First-principles data

When C-site I in zinc-blende SiC (+1 charge state, excluding phonon scattering by free carriers) is calculated with PBEsol (partly with r2SCAN force constants) + T-matrix and Boltzmann transport (remark: the same calculation in r2SCAN missed its lab check on dopants that give free carriers; the defect's scattering is probably a little low; may not be converged in the phonon mesh; rough, as it's largely extrapolated to long waves; from a small supercell, whose images affect the defect strongly), the phonon heat conductivity for 1 × 10²¹ defects per cubic centimeter at 300 K is 48.6 W/m-K.